First-principles data

crystal & space group & method & N(E) within ~0.2 eV of E_F [states/eV per atom] \\
\hline
Mg₂AsCl & P4/mmm & LDA & 0.116 \\